PBEsol on rescaled r2SCAN geometries predicts that the bound C–vacancy pair, with the vacancy on the Si site, in orthorhombic RhSi (rhodium silicide) [Pnma] (C adjacent to 5 Rh) (remark: not checked against measurements) has a binding energy Eb between the vacancy and the C interstitial (zero-point vibrations omitted, positive if binding is favourable) of 2.32 eV and an Eb(C–vacancy) for interstitial C (positive = bound, incl. r²SCAN ZPE) of 2.37 eV.
RPBE on rescaled r2SCAN geometries gives C at a vacancy trap site in tetragonal Ta (tantalum metal) [P4_2/mnm] (preferred of the inequivalent Ta sites, C surrounded by 7 Ta, host Ta no longer on ideal lattice sites) (remark: not checked against measurements; includes the vacancy's move to another kind of site) a binding energy Eb between the vacancy and the C interstitial (zero-point vibrations omitted, positive if binding is favourable) of 0.38 eV and an Eb(C–vacancy) for interstitial C (positive = bound, incl. r²SCAN ZPE) of 0.38 eV.